r2SCAN meta-GGA run on TbWN3 (P21/m) finished: electron effective mass m* = 0.98 m_0
r2SCAN meta-GGA run on beta-RuP4 (P-1) finished: electron effective mass m* = 0.54 m_0
r2SCAN meta-GGA run on ordered Mg₂Sn₀.₇₅Si₀.₂₅ (Pm3̄m) finished: electron effective mass m* = 0.34 m_0
r2SCAN+U run on MgMn2Si4O12 (C2) finished: electron effective mass m* = 1.30 m_0
r2SCAN+rVV10 run on ordered BaBr₁.₅Cl₀.₅ (P4̄m2) finished: electron effective mass m* = 0.78 m_0
r2SCAN+rVV10 run on Rb₂GeOSe₂ (C2/m) finished: electron effective mass m* = 0.39 m_0
r2SCAN+rVV10 run on cesium calcium tantalum sulfide CsCaTaS₄ (P2₁/m) finished: electron effective mass m* = 1.60 m_0
r2SCAN meta-GGA run on Ca2ZnN2 (I4/mmm) finished: electron effective mass m* = 1.20 m_0
r2SCAN+U run on Mn₂CrTi₃(PO₄)₆ (R3) finished: electron effective mass m* = 33.00 m_0
r2SCAN+rVV10 run on LiBaLaS3 (Pnma) finished: electron effective mass m* = 0.79 m_0
r2SCAN+U run on barium manganese tungsten oxide BaMnWO₆ (P312) finished: electron effective mass m* = 3.00 m_0
r2SCAN meta-GGA run on lutetium zirconium oxide Lu₄Zr₃O₁₂ (P1̄) finished: electron effective mass m* = 2.00 m_0
r2SCAN+rVV10 run on C₁₈H₁₅NO₂ (P1̄) finished: electron effective mass m* = 8.70 m_0
r2SCAN+U run on manganese(III) metaphosphate (P2₁2₁2₁) finished: electron effective mass m* = 16.00 m_0
r2SCAN+rVV10 run on C₈H₈N₂S₂ (P2₁/c) finished: electron effective mass m* = 4.60 m_0
r2SCAN meta-GGA run on lanthanum europium vanadium oxide LaEu₃V₄O₁₆ (C222) finished: electron effective mass m* = 42.00 m_0